First-principles data

According to r²SCAN, Ag at the Σ5 (001) twist grain boundary in fcc Cu (area per solute atom of 0.64 nm²) (remark: not checked against measurements) has an E_seg^FS (substitutional site in bulk Cu → most stable site on either fracture surface, negative = bound) of -0.74 eV.

At the r²SCAN level, cobalt at the coincidence-lattice interface of copper (111) with the nitrogen-terminated (0001) face of WC-type TaN (0.66 nm² of interface per solute atom, surface cell ratio 4:3, relative rotation 30°, residual TaN strain -0.6% / -0.6%) (remark: not checked against measurements; an idealized interface, with no sites tried inside the TaN; the fracture surfaces are metastable) shows an E_seg,FS (solute, bulk Cu substitutional site to Cu fracture surface, negative if bound) of 0.01 eV.